DFT results

[LAK on r²SCAN geometries] amorphous InGaZnO₄, In atom (neighbours O at 2.13, 2.13, 2.18, 2.21 and 2.21 Å; H at 2.44 Å; nearest metal Zn at 3.13 Å; 1.96 Å from the defect) at an O vacancy holding one H (charge 0; as H on metal; the missing O was bonded to 3 In and 1 Ga; nearest metals Ga at 1.7 Å, In at 2.0 Å, In at 2.3 Å, In at 2.5 Å and Ga at 3.4 Å) (remark: not checked against measurements; a learned potential made the glass; the isotropic part lacks core polarization; this form is never the stable one in HSE06): ¹¹⁵In hyperfine tensor average (Axx + Ayy + Azz)/3 = 253 MHz, ¹¹⁵In hyperfine interaction along the principal axis of weakest coupling = 247 MHz, principal hyperfine parameter Aii of ¹¹⁵In (second largest in magnitude) = 247 MHz, largest-magnitude eigenvalue of the In-115 hyperfine matrix = 265 MHz